Relaxed structures from a DFT study of Co on Al's site at the threading edge (a-type) dislocation in AlN (P63mc)

They can include metastable forms and reference structures, such as a clean host or a free molecule. Learned potentials proposed many of the starting structures, and made any amorphous part.

The defect in the dipole's cell (Al339CoN340, charge +1, net moment 3 μB), relaxed in r2SCAN:
680
Lattice="26.4386 0 -0.0002 1.6211 26.9622 -0.0001 0 0 9.9566" pbc="T T T"
Al 26.298 19.264 0.006
Al 23.787 21.799 0.022
N 23.681 18.963 1.702
N 9.004 9.056 1.819
N 22.263 16.275 1.843
N 18.879 0.225 1.903
N 22.15 0.17 1.903
N 25.431 0.226 1.903
N 2.319 0.38 1.9
N 15.575 0.383 1.901
N 5.654 0.558 1.9
N 8.959 0.648 1.901
N 12.256 0.567 1.901
N 20.543 2.838 1.896
N 23.779 2.829 1.896
N 0.603 2.906 1.897
N 17.294 2.928 1.898
N 3.918 3.064 1.899
N 13.997 3.094 1.899
N 7.284 3.277 1.901
N 10.641 3.299 1.902
N 18.992 5.54 1.892
N 22.173 5.485 1.89
N 25.361 5.509 1.891
N 2.143 5.615 1.896
N 15.784 5.668 1.897
N 5.433 5.823 1.903
N 12.5 5.881 1.905
N 8.99 6.241 1.929
N 20.663 8.204 1.881
N 23.727 8.177 1.881
N 17.625 8.32 1.882
N 26.785 8.251 1.881
N 3.351 8.425 1.878
N 14.644 8.505 1.878
N 6.234 8.712 1.856
N 11.782 8.78 1.854
N 22.211 10.888 1.872
N 25.198 10.915 1.872
N 19.238 10.996 1.875
N 1.712 11.081 1.874
N 16.303 11.189 1.877
N 4.614 11.339 1.871
N 13.4 11.414 1.87
N 7.504 11.608 1.856
N 10.499 11.633 1.855
N 23.7 13.576 1.861
N 20.763 13.655 1.864
N 26.626 13.726 1.867
N 17.855 13.877 1.876
N 3.085 13.994 1.876
N 14.938 14.084 1.875
N 6.008 14.222 1.87
N 9.003 14.313 1.867
N 12.002 14.263 1.87
N 25.127 16.333 1.854
N 1.549 16.649 1.88
N 19.406 16.555 1.875
N 16.485 16.762 1.879
N 4.487 16.863 1.878
N 13.525 16.918 1.877
N 7.487 16.978 1.876
N 10.515 16.995 1.876
N 21.055 19.229 1.877
N 26.34 19.292 1.883
N 18.144 19.421 1.877
N 2.851 19.49 1.879
N 5.897 19.616 1.883
N 15.137 19.564 1.883
N 8.985 19.672 1.883
N 12.074 19.653 1.883
N 23.773 21.761 1.939
N 20.288 21.938 1.905
N 27.246 21.99 1.908
N 16.981 22.133 1.899
N 4.113 22.175 1.899
N 7.35 22.288 1.893
N 10.555 22.319 1.892
N 13.755 22.265 1.894
N 22.108 24.477 1.912
N 25.426 24.491 1.912
N 18.776 24.64 1.904
N 2.339 24.668 1.904
N 5.662 24.841 1.899
N 15.467 24.826 1.9
N 8.942 24.944 1.898
N 12.198 24.94 1.898
Al 18.901 2.036 2.477
Al 22.158 1.981 2.477
Al 25.422 2.033 2.477
Al 2.289 2.179 2.477
Al 15.613 2.187 2.476
Al 5.63 2.364 2.477
Al 12.288 2.378 2.476
Al 8.965 2.466 2.476
Al 20.57 4.638 2.477
Al 23.771 4.628 2.477
Al 0.554 4.702 2.477
Al 17.36 4.728 2.477
Al 3.824 4.855 2.48
Al 14.102 4.89 2.479
Al 7.173 5.065 2.503
Al 10.739 5.099 2.495
Al 19.105 7.337 2.479
Al 22.188 7.28 2.478
Al 25.281 7.302 2.478
Al 1.915 7.406 2.481
Al 16.059 7.463 2.481
Al 4.922 7.592 2.483
Al 13.081 7.648 2.482
Al 7.765 7.902 2.486
Al 10.276 7.949 2.492
Al 20.694 9.992 2.477
Al 23.713 9.963 2.476
Al 26.725 10.039 2.477
Al 17.709 10.116 2.477
Al 3.249 10.22 2.476
Al 14.77 10.305 2.475
Al 6.151 10.492 2.471
Al 11.875 10.553 2.472
Al 9.009 10.756 2.47
Al 22.211 12.659 2.474
Al 25.203 12.687 2.474
Al 19.246 12.78 2.474
Al 1.714 12.867 2.475
Al 16.328 12.988 2.474
Al 4.619 13.128 2.474
Al 13.414 13.201 2.473
Al 7.528 13.36 2.475
Al 10.492 13.383 2.475
Al 23.709 15.322 2.475
Al 20.754 15.418 2.471
Al 26.65 15.492 2.475
Al 17.873 15.673 2.476
Al 3.091 15.784 2.478
Al 14.953 15.876 2.475
Al 6.021 15.997 2.477
Al 12 16.037 2.476
Al 9.006 16.083 2.476
Al 22.281 18.001 2.453
Al 25.113 18.067 2.464
Al 19.511 18.346 2.477
Al 1.462 18.439 2.484
Al 4.418 18.647 2.478
Al 16.586 18.556 2.476
Al 13.578 18.704 2.475
Al 7.458 18.759 2.476
Al 10.525 18.776 2.475
Al 21.868 20.927 2.458
Al 25.656 21.011 2.466
Al 18.543 21.184 2.469
Al 2.538 21.256 2.473
Al 15.32 21.346 2.473
Al 5.77 21.397 2.474
Al 12.137 21.439 2.474
Al 8.962 21.457 2.474
Al 23.767 23.611 2.476
Al 20.397 23.741 2.476
Al 27.149 23.786 2.478
Al 17.072 23.926 2.476
Al 4.044 23.964 2.477
Al 7.325 24.079 2.475
Al 10.567 24.111 2.475
Al 13.804 24.058 2.475
Al 22.126 26.307 2.477
Al 25.418 26.318 2.477
Al 18.815 26.449 2.477
Al 2.309 26.469 2.477
Al 5.641 26.64 2.476
Al 15.5 26.629 2.475
Al 8.943 26.747 2.475
Al 12.213 26.744 2.475
N 7.731 7.82 4.341
N 10.305 7.849 4.342
N 9.012 10.726 4.327
N 23.713 15.313 4.344
N 20.744 15.398 4.347
N 22.279 17.97 4.298
N 25.097 18.059 4.315
N 22.158 1.998 4.387
N 18.901 2.053 4.387
N 25.424 2.056 4.387
N 2.291 2.207 4.388
N 15.613 2.209 4.388
N 5.635 2.392 4.392
N 12.285 2.402 4.392
N 8.966 2.489 4.392
N 20.572 4.649 4.38
N 23.771 4.642 4.38
N 0.551 4.72 4.381
N 17.365 4.74 4.382
N 3.821 4.877 4.386
N 14.109 4.907 4.387
N 7.197 5.104 4.393
N 10.731 5.125 4.394
N 19.112 7.334 4.371
N 22.188 7.282 4.371
N 25.276 7.305 4.37
N 1.901 7.402 4.369
N 16.076 7.45 4.369
N 4.892 7.57 4.362
N 13.115 7.619 4.362
N 20.692 9.984 4.364
N 23.714 9.959 4.364
N 26.729 10.031 4.364
N 17.705 10.1 4.365
N 3.255 10.203 4.364
N 14.768 10.283 4.365
N 6.156 10.466 4.354
N 11.873 10.522 4.352
N 22.208 12.651 4.357
N 25.212 12.679 4.358
N 19.235 12.762 4.36
N 1.729 12.851 4.362
N 16.317 12.966 4.365
N 4.633 13.108 4.362
N 13.403 13.18 4.362
N 7.538 13.341 4.351
N 10.487 13.364 4.351
N 26.659 15.481 4.355
N 17.864 15.65 4.364
N 3.1 15.766 4.366
N 14.946 15.859 4.367
N 6.027 15.984 4.363
N 11.994 16.024 4.363
N 9.007 16.073 4.361
N 19.514 18.317 4.358
N 1.451 18.421 4.369
N 16.592 18.543 4.372
N 4.411 18.641 4.373
N 13.58 18.698 4.372
N 7.455 18.758 4.372
N 10.524 18.775 4.371
N 21.936 20.886 4.415
N 25.615 20.997 4.412
N 18.576 21.184 4.399
N 2.515 21.264 4.397
N 5.76 21.409 4.386
N 12.142 21.447 4.382
N 15.334 21.353 4.387
N 8.96 21.468 4.381
N 23.772 23.631 4.4
N 20.406 23.748 4.397
N 27.144 23.805 4.396
N 17.078 23.943 4.391
N 4.041 23.988 4.39
N 7.324 24.1 4.387
N 10.568 24.129 4.385
N 13.806 24.075 4.387
N 22.126 26.323 4.395
N 25.421 26.339 4.394
N 2.31 26.497 4.391
N 18.815 26.469 4.392
N 5.644 26.668 4.39
N 15.499 26.652 4.39
N 8.945 26.771 4.389
N 12.212 26.766 4.389
Al 5.425 5.833 4.94
Al 12.516 5.887 4.937
Al 8.998 6.297 4.861
Al 9.007 8.996 4.939
Al 22.151 0.2 4.967
Al 18.874 0.255 4.966
Al 25.439 0.261 4.966
Al 2.326 0.416 4.965
Al 15.569 0.412 4.965
Al 5.659 0.588 4.963
Al 12.253 0.592 4.962
Al 8.96 0.671 4.961
Al 0.606 2.934 4.963
Al 20.542 2.859 4.964
Al 23.781 2.853 4.964
Al 17.292 2.951 4.962
Al 3.92 3.094 4.96
Al 13.996 3.118 4.959
Al 7.286 3.308 4.954
Al 10.64 3.323 4.953
Al 18.996 5.549 4.96
Al 22.174 5.496 4.962
Al 25.359 5.521 4.961
Al 2.136 5.628 4.957
Al 15.795 5.676 4.955
Al 20.663 8.198 4.963
Al 23.727 8.175 4.963
Al 26.783 8.245 4.964
Al 17.627 8.308 4.963
Al 3.348 8.411 4.964
Al 14.651 8.485 4.963
Al 6.24 8.678 4.954
Al 11.778 8.74 4.954
Al 22.208 10.874 4.965
Al 25.205 10.9 4.965
Al 19.228 10.975 4.964
Al 1.726 11.06 4.965
Al 16.292 11.164 4.963
Al 4.632 11.314 4.961
Al 13.388 11.387 4.962
Al 7.521 11.577 4.959
Al 10.491 11.602 4.959
Al 20.747 13.628 4.965
Al 23.704 13.554 4.965
Al 26.645 13.701 4.967
Al 17.836 13.848 4.963
Al 3.108 13.966 4.964
Al 14.921 14.059 4.964
Al 6.028 14.199 4.964
Al 11.99 14.241 4.964
Al 9.007 14.295 4.962
Al 22.248 16.235 4.958
Al 25.14 16.301 4.962
Al 19.387 16.52 4.964
Al 1.569 16.62 4.968
Al 16.472 16.738 4.967
Al 4.501 16.845 4.969
Al 13.516 16.902 4.967
Al 7.493 16.967 4.967
Al 10.513 16.985 4.966
Al 23.653 18.852 5.027
Al 21.048 19.172 4.962
Al 26.336 19.26 4.973
Al 18.15 19.399 4.978
Al 2.849 19.478 4.98
Al 5.897 19.615 4.972
Al 15.139 19.556 4.972
Al 8.985 19.673 4.968
Al 12.075 19.652 4.969
Al 23.807 21.834 5
Al 20.288 21.961 4.993
Al 27.255 22.022 4.986
Al 16.983 22.15 4.973
Al 4.116 22.198 4.973
Al 7.352 22.305 4.968
Al 10.556 22.332 4.967
Al 13.756 22.278 4.968
Al 22.106 24.514 4.973
Al 25.436 24.535 4.973
Al 2.348 24.704 4.971
Al 18.77 24.67 4.971
Al 5.668 24.871 4.968
Al 15.463 24.851 4.967
Al 8.945 24.967 4.965
Al 12.196 24.961 4.965
N 6.234 8.712 6.834
N 11.782 8.78 6.832
N 9.004 9.056 6.797
N 22.211 10.889 6.85
N 4.615 11.339 6.849
N 13.4 11.414 6.848
N 7.504 11.608 6.834
N 10.499 11.633 6.834
N 23.7 13.579 6.839
N 20.76 13.654 6.845
N 26.626 13.73 6.849
N 6.009 14.222 6.849
N 9.003 14.312 6.846
N 12.002 14.263 6.848
N 22.254 16.275 6.819
N 25.127 16.346 6.828
N 23.649 19.035 6.8
N 21.011 19.207 6.834
N 18.879 0.226 6.881
N 22.15 0.172 6.881
N 25.432 0.229 6.881
N 2.319 0.38 6.879
N 15.576 0.381 6.879
N 5.654 0.558 6.879
N 8.959 0.648 6.88
N 12.257 0.567 6.879
N 20.542 2.838 6.875
N 23.779 2.83 6.874
N 0.604 2.907 6.875
N 17.293 2.929 6.876
N 3.918 3.064 6.877
N 13.997 3.094 6.877
N 7.284 3.277 6.879
N 10.641 3.298 6.88
N 18.991 5.54 6.871
N 22.173 5.486 6.869
N 25.361 5.509 6.87
N 2.143 5.615 6.874
N 15.784 5.668 6.876
N 5.433 5.823 6.882
N 12.5 5.881 6.884
N 8.99 6.241 6.908
N 20.663 8.204 6.86
N 23.727 8.178 6.859
N 17.625 8.319 6.861
N 26.785 8.251 6.859
N 3.351 8.426 6.857
N 14.644 8.504 6.857
N 25.198 10.916 6.85
N 19.238 10.995 6.853
N 1.712 11.082 6.853
N 16.302 11.188 6.855
N 17.852 13.874 6.854
N 3.086 13.993 6.854
N 14.936 14.083 6.854
N 19.396 16.548 6.852
N 1.553 16.646 6.856
N 16.48 16.76 6.857
N 4.489 16.862 6.856
N 13.523 16.918 6.855
N 7.488 16.978 6.854
N 10.515 16.995 6.854
N 26.359 19.286 6.85
N 18.13 19.417 6.864
N 2.857 19.487 6.866
N 5.899 19.615 6.863
N 15.132 19.563 6.863
N 8.984 19.672 6.862
N 12.073 19.653 6.862
N 23.795 21.803 6.899
N 20.314 21.923 6.896
N 27.24 21.988 6.892
N 16.987 22.13 6.879
N 4.112 22.175 6.878
N 7.349 22.288 6.872
N 10.555 22.319 6.871
N 13.756 22.264 6.873
N 22.112 24.484 6.89
N 25.429 24.501 6.891
N 18.782 24.636 6.884
N 2.338 24.667 6.883
N 5.661 24.841 6.878
N 15.469 24.825 6.878
N 8.942 24.944 6.876
N 12.198 24.94 6.876
Al 6.151 10.492 7.45
Al 9.009 10.756 7.448
Al 23.708 15.331 7.442
Al 20.754 15.421 7.448
Al 22.29 18.023 7.401
Al 25.066 18.108 7.409
Al 19.506 18.338 7.449
Al 21.961 20.848 7.386
Al 25.624 20.987 7.419
Al 18.559 21.178 7.442
Al 2.532 21.254 7.449
Al 18.901 2.036 7.455
Al 22.158 1.982 7.455
Al 25.423 2.035 7.455
Al 2.289 2.179 7.455
Al 15.614 2.186 7.455
Al 5.63 2.364 7.455
Al 12.289 2.378 7.454
Al 8.965 2.466 7.454
Al 20.57 4.638 7.455
Al 23.771 4.629 7.455
Al 0.554 4.703 7.456
Al 17.36 4.729 7.455
Al 3.824 4.855 7.458
Al 14.102 4.89 7.457
Al 7.173 5.065 7.482
Al 10.739 5.099 7.473
Al 19.105 7.337 7.457
Al 22.188 7.28 7.456
Al 25.281 7.303 7.457
Al 1.915 7.407 7.459
Al 16.059 7.463 7.459
Al 4.922 7.592 7.461
Al 13.081 7.648 7.46
Al 7.765 7.902 7.464
Al 10.276 7.949 7.47
Al 20.694 9.992 7.455
Al 23.713 9.964 7.454
Al 26.725 10.04 7.455
Al 17.709 10.116 7.456
Al 3.249 10.221 7.454
Al 14.77 10.305 7.454
Al 11.875 10.553 7.45
Al 22.211 12.661 7.45
Al 25.202 12.689 7.451
Al 19.245 12.779 7.453
Al 1.713 12.869 7.453
Al 16.326 12.986 7.452
Al 4.619 13.127 7.452
Al 13.413 13.2 7.452
Al 7.529 13.359 7.453
Al 10.492 13.383 7.453
Al 26.642 15.503 7.45
Al 17.869 15.669 7.453
Al 3.091 15.783 7.455
Al 14.951 15.875 7.453
Al 6.021 15.996 7.455
Al 11.999 16.037 7.454
Al 9.006 16.082 7.454
Al 1.454 18.436 7.453
Al 4.419 18.646 7.457
Al 16.581 18.553 7.455
Al 13.576 18.703 7.454
Al 7.458 18.759 7.455
Al 10.524 18.776 7.454
Al 15.323 21.345 7.45
Al 5.768 21.397 7.452
Al 12.138 21.439 7.452
Al 8.961 21.457 7.452
Al 23.771 23.62 7.458
Al 20.409 23.727 7.453
Al 27.145 23.784 7.456
Al 17.076 23.923 7.454
Al 4.043 23.964 7.455
Al 7.325 24.079 7.454
Al 10.567 24.111 7.453
Al 13.805 24.057 7.453
Al 22.126 26.309 7.456
Al 25.42 26.322 7.456
Al 18.817 26.445 7.454
Al 2.308 26.469 7.456
Al 5.641 26.639 7.454
Al 15.501 26.628 7.453
Al 8.943 26.747 7.453
Al 12.213 26.744 7.453
N 19.112 7.334 9.349
N 22.188 7.281 9.349
N 25.276 7.304 9.348
N 1.902 7.401 9.347
N 16.077 7.451 9.347
N 4.892 7.57 9.34
N 13.116 7.619 9.341
N 7.731 7.82 9.319
N 10.305 7.849 9.32
N 20.691 9.983 9.342
N 23.714 9.958 9.342
N 26.73 10.029 9.342
N 17.706 10.101 9.344
N 3.255 10.204 9.342
N 14.768 10.284 9.343
N 6.156 10.466 9.332
N 11.874 10.523 9.331
N 9.012 10.726 9.306
N 22.208 12.647 9.334
N 25.213 12.674 9.335
N 19.237 12.766 9.339
N 1.728 12.853 9.34
N 16.318 12.967 9.344
N 4.632 13.109 9.341
N 13.404 13.18 9.34
N 7.538 13.341 9.33
N 10.487 13.364 9.329
N 23.715 15.293 9.317
N 20.76 15.409 9.329
N 26.647 15.487 9.334
N 17.874 15.653 9.344
N 3.093 15.768 9.345
N 14.95 15.859 9.346
N 6.025 15.984 9.342
N 11.996 16.024 9.342
N 9.007 16.073 9.34
N 22.336 17.967 9.277
N 25.049 18.038 9.295
N 19.566 18.316 9.344
N 1.407 18.416 9.349
N 22.158 1.997 9.366
N 18.901 2.053 9.366
N 25.423 2.054 9.366
N 2.29 2.207 9.366
N 15.613 2.209 9.366
N 5.635 2.392 9.37
N 12.286 2.402 9.37
N 8.966 2.489 9.37
N 20.572 4.649 9.359
N 23.771 4.641 9.358
N 0.551 4.719 9.36
N 17.365 4.74 9.361
N 3.82 4.877 9.364
N 14.109 4.907 9.365
N 7.197 5.104 9.371
N 10.731 5.125 9.372
N 16.611 18.54 9.353
N 4.397 18.639 9.353
N 13.586 18.697 9.352
N 7.451 18.757 9.351
N 10.525 18.775 9.35
N 21.962 20.866 9.38
N 25.596 20.979 9.385
N 18.58 21.182 9.373
N 2.51 21.26 9.373
N 5.757 21.407 9.364
N 12.143 21.447 9.36
N 15.336 21.351 9.365
N 8.959 21.467 9.36
N 23.769 23.614 9.39
N 20.41 23.745 9.375
N 27.141 23.8 9.375
N 17.079 23.941 9.369
N 4.039 23.986 9.369
N 7.324 24.099 9.365
N 10.568 24.128 9.363
N 13.807 24.074 9.365
N 22.126 26.32 9.374
N 25.42 26.335 9.374
N 2.309 26.495 9.369
N 18.816 26.468 9.37
N 5.643 26.667 9.368
N 15.499 26.651 9.368
N 8.945 26.77 9.367
N 12.212 26.765 9.367
Al 8.998 6.297 9.84
Al 22.151 0.198 9.945
Al 18.875 0.254 9.944
Al 25.438 0.259 9.945
Al 2.325 0.415 9.943
Al 15.57 0.412 9.943
Al 5.659 0.587 9.941
Al 12.253 0.592 9.941
Al 8.96 0.67 9.94
Al 0.606 2.933 9.941
Al 20.542 2.859 9.942
Al 23.78 2.852 9.942
Al 17.292 2.951 9.941
Al 3.92 3.093 9.938
Al 13.996 3.118 9.938
Al 7.286 3.308 9.932
Al 10.641 3.323 9.932
Al 18.996 5.549 9.938
Al 22.174 5.496 9.94
Al 25.359 5.521 9.939
Al 2.136 5.628 9.935
Al 15.795 5.676 9.933
Al 5.425 5.833 9.919
Al 12.516 5.887 9.915
Al 20.663 8.198 9.941
Al 23.727 8.174 9.941
Al 26.784 8.244 9.942
Al 17.628 8.309 9.942
Al 3.348 8.411 9.942
Al 14.651 8.485 9.941
Al 6.24 8.678 9.932
Al 11.778 8.74 9.932
Al 9.008 8.996 9.918
Al 22.208 10.871 9.943
Al 25.206 10.897 9.943
Al 19.229 10.977 9.942
Al 1.726 11.061 9.942
Al 16.292 11.165 9.942
Al 4.631 11.314 9.94
Al 13.389 11.388 9.94
Al 7.521 11.577 9.937
Al 10.491 11.602 9.937
Al 23.704 13.542 9.943
Al 20.752 13.631 9.941
Al 26.643 13.701 9.942
Al 17.838 13.85 9.942
Al 3.107 13.967 9.943
Al 14.922 14.059 9.943
Al 6.027 14.199 9.942
Al 11.991 14.241 9.942
Al 9.007 14.295 9.94
Al 22.277 16.23 9.94
Al 25.118 16.286 9.947
Al 19.4 16.52 9.945
Al 1.56 16.616 9.948
Al 16.478 16.737 9.947
Al 4.497 16.843 9.948
Al 13.519 16.902 9.946
Al 7.492 16.967 9.945
Al 10.513 16.985 9.945
Co 23.67 19.072 9.914
Al 18.174 19.398 9.949
Al 5.89 19.613 9.949
Al 15.148 19.555 9.949
Al 8.983 19.673 9.947
Al 12.077 19.651 9.947
Al 20.283 21.957 9.948
Al 16.984 22.147 9.948
Al 4.114 22.195 9.95
Al 7.35 22.304 9.946
Al 10.556 22.331 9.945
Al 13.757 22.277 9.946
Al 2.346 24.702 9.948
Al 18.771 24.669 9.947
Al 15.463 24.85 9.945
Al 5.667 24.87 9.946
Al 8.944 24.966 9.944
Al 12.196 24.96 9.943
Al 21.103 19.187 9.954
Al 2.829 19.475 9.952
Al 27.254 22.017 9.955
Al 22.107 24.509 9.951
Al 25.432 24.527 9.951
